First-principles data

Calculations on BaMnF6 in R-3m with DFT-HSE06 yield a theoretical min. direct gap of 5.32 eV.
With DFT-r2SCAN, we obtain for CaRhF6 in C2/m a Bader volume averaged over Ca sites of 12.1 Å³, a Bader volume averaged over Rh sites of 10.5 Å³ and a Bader volume averaged over F sites of 16.2 Å³.
Calculations on monoclinic Cl4Na2O2U in C2/m, monoclinic with r2SCAN+rVV10 yield a formation energy from the elements of -2.37 eV/atom.
With DFT-r2SCAN, we obtain for orthorhombic Au2Pt5Zr in Fmmm, orthorhombic an unscreened Drude plasma energy of 3.29 eV, a smallest principal Drude plasma energy ħω_p of 2.68 eV, a negative of the ratio of the real to the imaginary part of the permittivity at 633 nm of 0.02, a solar-weighted absorptance of an optically thick sample of 36 %, a luminous transmittance T_lum for a 10 nm thin film of 12 % and a hyperbolic bandwidth of 0.00 eV.
Calculations on trigonal Br6CsPaTl in P-31c, trigonal with r2SCAN+rVV10 yield an E_hull of 70 meV per atom, an energy of cohesion of 3.71 eV/atom, a mass per unit volume of 4.77 g/cc and a formation energy with SOC of -1.589 eV/atom.
With DFT-r2SCAN, we obtain for orthorhombic NbSiTa in Fmmm, orthorhombic an average volume per atom of 16.1 A^3/atom.
Calculations on VCr3 in Cmcm with DFT-r2SCAN yield a volume magnetization μ0M of 0.12 T and a spin polarization of the density of states at the Fermi level of -58 %.
With r2SCAN+rVV10 shifted to the HSE06 gap, we obtain for spinel Er2MgSe4 a direct optical absorption coefficient α at λ = 589 nm of 0.00 per μm and a theoretical maximum power conversion efficiency of a 0.5 μm thick solar cell from direct absorption of 4.2 %.
Calculations on orthorhombic In2La3Sr in Pmm2, orthorhombic with DFT-r2SCAN yield a Bader volume averaged over Sr sites of 23.0 Å³, a Bader volume averaged over La sites of 29.5 Å³ and a Bader volume averaged over In sites of 46.1 Å³.
With DFT-r2SCAN, we obtain for Nd2Cu2Cd in Cmmm an imaginary part of the interband dielectric function at 0.5 eV of 81, an imaginary part of the interband dielectric function at 0.75 eV of 59, an imaginary part of the interband dielectric function at 1 eV of 34, an imaginary part of the interband dielectric function at 1.25 eV of 27, an imaginary part of the interband dielectric function at 1.5 eV of 21 and an imaginary part of the interband dielectric function at 2 eV of 12.
With DFT-r2SCAN, we obtain for full-Heusler Co2MnSi a relative change in magnetic moment per unit volumetric strain, (dM/M)/(dV/V) of 0.27 and a modulus of hydrostatic compression of 237 GPa.
With DFT-HSE06, we obtain for cubic Fe2NiSi in F-43m, cubic a theoretical bandgap energy of 0.00 eV.
With DFT-r2SCAN, we obtain for tetragonal Ag7Cu2 in I4/mmm, tetragonal a formation energy from the elements of 0.06 eV/atom.
Calculations on monoclinic LaN4Sr5 in C2/m, monoclinic with DFT-r2SCAN yield an average volume per atom of 24.1 A^3/atom.
With DFT-r2SCAN, we obtain for orthorhombic S6SnY3 in Cmc21, orthorhombic a formation energy from the elements of -1.86 eV/atom.
Calculations on the 119Sn nuclear gamma resonance (NGR) spectrum of orthorhombic La2Rh2Sn in Immm, orthorhombic with DFT-r2SCAN yield a chemical isomer shift of tin relative to SnO2 or CaSnO3 of 1.72 mm/s, a tin quadrupole splitting Δ of -0.22 mm/s, a zz component of the Sn electric-field-gradient tensor in its principal axis system of 2.66 ×10²¹ V/m² and a (Vxx − Vyy)/Vzz at the Sn site of 0.25.